We ran RPBE on Ge_2O≡Ge dangling bond near the Ge(001)/HfO₂ interface (0.4 Å into the Ge from interface 2, the lower (001) face of Ge against HfO2, total charge 0, reaction: among the atoms of Ge-H + HF, a step that breaks Ge-H, O-Hf, Hf-O, O-H and Hf-F and forms Ge-F, Hf-O and H-H) (remark: one path at one site in one model; an end point may not be fully relaxed; may include a change elsewhere in the stack; the path dips below its start; not checked against measurements) and found that its energy change of the reaction (products minus reactants) is 0.94 eV.